Formula	Space group	System	Theory	Remark	Result
CdTe(110)/Ga3PO7(11-20)	-	-	r²SCAN+rVV10	-	minimum interfacial distance 2.14 angstrom
AgInS2(110) grown on CaZrO3(100)	-	-	r²SCAN+rVV10 with HSE06 band edges	-	VBO (AgInS2 − CaZrO3) 1.90 eV; CBO (AgInS2 − CaZrO3) -2.28 eV
ZrSe3(001)/Lu2WO6(001)	-	-	r²SCAN+rVV10	-	work per unit area to separate the interface into two free surfaces 0.489 J m-2; minimum interfacial distance 3.12 angstrom; potential step due to the interface dipole -0.662 eV
Cu(100) contact to Ca3Ti2O7(100), lattice match 2	-	-	r²SCAN+rVV10 with HSE06 band edges	this method failed a lab check: a barrier's change between two metals on one substrate	Ec − EF at the interface 0.737 eV; EF − Ev at the interface 3.30 eV
film of Rh(001) on bismite-structured Bi2O3(−101)	-	-	r²SCAN+rVV10	this method failed a lab check: a work of adhesion's change between two substrates	reversible work per unit area to separate the interface into two free surfaces 1.49 J m-2; Wad (capped at 2γ_metal) 1.49 J m-2; angle of contact 121 deg
YRh2(110)/Ba3SiO5(112)	-	-	r²SCAN+rVV10	-	minimum interfacial distance 2.12 angstrom; potential step due to the interface dipole 3.93 eV
Cu2HgSiTe4(001)/SnTe(100)	-	-	r²SCAN+rVV10	-	work per unit area to separate the interface into two free surfaces 0.495 J m-2; minimum interfacial distance 2.63 angstrom; potential step due to the interface dipole 0.180 eV
GaAs0.75P0.25/AlP on AlP(001)	-	-	HSE06 + SOC	-	CBO (AlP − GaAs0.75P0.25) -0.604 eV; VBO (GaAs0.75P0.25 − AlP) 1.16 eV; theoretical band gap Eg of GaAs0.75P0.25 1.69 eV; theoretical band gap Eg of AlP 2.25 eV
RuAl(100)/BaMoO4(001), lattice match 3	-	-	r²SCAN+rVV10	-	minimum interfacial distance 1.92 angstrom; potential step due to the interface dipole 0.674 eV
Pt(100)/TlAlF4(001)	-	-	r²SCAN+rVV10	-	minimum interfacial distance 2.61 angstrom; potential step due to the interface dipole 1.34 eV
Pt(100)/BaSnO3(100)	-	-	r²SCAN+rVV10	this method failed a lab check: work of separation	work per unit area to separate the interface into two free surfaces 2.00 J m-2
ZrNi2Al5	I4/mmm	(101) surface, no spin	DFT-r2SCAN	-	E_surf 1.82 J m-2